DFT results

Lu2PdAl (#225) by r2SCAN meta-GGA → ratio of the DOS at E_F to the average DOS on the fuller side 0.81, avg. density of states g(E) (fuller side) 0.69 per eV per atom
SrPtAl (#62) by r2SCAN meta-GGA → ratio of the DOS at E_F to the average DOS on the fuller side 0.95, avg. density of states g(E) (fuller side) 0.51 per eV per atom
Zr5ZnSb3 (P63/mcm) by r2SCAN meta-GGA → ratio of the DOS at E_F to the average DOS on the fuller side 0.60, avg. density of states g(E) (fuller side) 0.70 per eV per atom
LiScMgPt (F-43m) by r2SCAN meta-GGA → ratio of the DOS at E_F to the average DOS on the fuller side 2.40, avg. density of states g(E) (fuller side) 0.40 per eV per atom
ScZnAl (#91) by r2SCAN meta-GGA → ratio of the DOS at E_F to the average DOS on the fuller side 1.52, avg. density of states g(E) (fuller side) 0.53 per eV per atom